Calculated properties

| Compound | Symmetry | System | Method | Remark | Magnetization M [μ_B/atom] |
|---|---|---|---|---|---|
| cubic Fe3Ga | Pm-3n | - | PBEsol+SOC | - | 1.67 |
| hexagonal CrSn2 | P6222 | +0.75% (0001) biaxial strain | optB88-vdW | - | 0.81 |
| MnH2 | Fm-3m | - | DFT-HSE06 | - | 1.04 |
| Co7Pt | P-6m2 | - | DFT-PBEsol | - | 1.46 |
| Cr5Ir | P4/mmm | +1.5% biaxial strain in the (001) plane | DFT-PBEsol | - | 0.18 |
| cubic CoPt7 | Fm-3m | antiferromagnetic order between adjacent (111) planes | DFT-r2SCAN | doubtful | 0.00 |
| rhombohedral La2FeNiO6 | R-3 | - | DFT-r2SCAN | doubtful: the run may have ended in a false, metastable or unconverged electronic or spin state | 0.40 |
| orthorhombic Mn5Co6Si | Immm | +4.5% (001) biaxial strain | DFT-r2SCAN | - | 1.77 |